| Crystal | Symmetry | Case | Theory | Remark | Result |
|---|---|---|---|---|---|
| tetragonal Ni3RuSi8 | P4/mmm | - | TPSS | doubtful | density of states within about 0.4 eV of the Fermi level 0.248 states/eV per atom |
| hexagonal Co6Ge5SiZr | P6mm | (0001) biaxial strain, ε = -3% | PBEsol | doubtful: the average over energy may be far from the value at the Fermi level itself, and can even change the other way | density of states within about 0.4 eV of the Fermi level 0.689 states/eV per atom |
| cubic perovskite CuF3Rb | - | constrained to the RbMnF3 lattice | PBEsol | - | density of states within about 0.4 eV of the Fermi level 0.368 states/eV per atom |
| orthorhombic S8VW3 | Imm2 | - | r2SCAN+rVV10 | - | density of states within about 0.4 eV of the Fermi level 0.223 states/eV per atom |
| Ti3C2Si | P63/mmc | - | r²SCAN | - | density of states within about 0.4 eV of the Fermi level 0.300 states/eV per atom |
| hexagonal ordered Hf0.5Zr0.5N | P-6m2 | -3% axial strain along [0001] at fixed cross-section | r²SCAN | - | density of states within about 0.4 eV of the Fermi level 0.217 states/eV per atom; uniaxial stress, positive in tension -18.67 GPa |
| tetragonal Al8Co4Hf | I4/mmm | - | MS2 | - | density of states within about 0.4 eV of the Fermi level 0.523 states/eV per atom |
| WCoSi | Amm2 | +0.8% uniaxial strain along [010] | PBE | - | density of states within about 0.4 eV of the Fermi level 0.604 states/eV per atom; energy relative to the unstrained cell 0.867 meV/atom; uniaxial stress, positive in tension 2.836 GPa |